Q: What does r2SCAN+rVV10 give for Li2GeSe3 (P2_1/c)?
A: The magnetic moment is 0.0 μB/atom.

Task: estimate the LDA result for Li2Au3 (P4/m).
Answer: bulk modulus 107 GPa

Task: estimate the r2SCAN result for Ca5Ge3O11 (C2/m).
Answer: depth of the self-trapped hole's level 2.73 eV and hole self-trapping energy 1.07 eV

Q: What does r2SCAN give for Nb6SbTe (Pm-3)?
A: The formation energy is -0.3 eV/atom.

Task: estimate the r2SCAN result for Lu3CuSiSe7 (P63).
Answer: volume 22 Å³/atom

Task: estimate the r2SCAN result for MgHg2O2 (R-3m).
Answer: formation energy -1.3 eV/atom

Q: What does BEEF-vdW, on RPBE's structures give for a (1 3 0)-oriented Ti6SiN4 surface (Cmcm)?
A: The adsorption energy of H by BEEF-vdW is -0.99 eV.

Q: What does r2SCAN+rVV10 give for a (1 0 -1)-oriented Ra2CdO3 surface (C2/c) (remark: about 0.6 eV less on a face of like energy)?
A: The semilocal electron affinity is 1.50 eV and the semilocal ionisation energy is 3.62 eV.